Simulation summary

MgAlSi (#62) by r2SCAN → formation energy -0.03 eV per atom
MnRh4In3 (#123) by r2SCAN → volume 15.9 Å³ per atom
ScAgSn2 (P4/mmm), compare: mixture by RPBE → volume in RPBE 22.81 Å³ per atom, formation energy in RPBE -0.308 eV per atom
W5Al (#65) by r2SCAN → resistivity times mean free path 16.1 10⁻¹⁶ Ω m², resistivity times mean free path, along the best axis 12.9 10⁻¹⁶ Ω m², resistivity times mean free path, along the worst axis 22.7 10⁻¹⁶ Ω m², spin polarisation of the current, negative for the minority spin 0.00 %
BiClF2 (P21/m) by r²SCAN+rVV10 → shear modulus 25 GPa, Young's modulus 66 GPa
In4Sb2S9 (P-3c1) by r2SCAN → density 4.68 g/cm³, energy above competing phases 82 meV/atom, cohesive energy 3.29 eV/atom
farringtonite-type Co3(PO4)2 by r²SCAN+U → formation energy -2.04 eV per atom
CuHg2AlTe4 (Pmn21), (230) surface by r²SCAN+rVV10 → surface energy 0.32 J/m²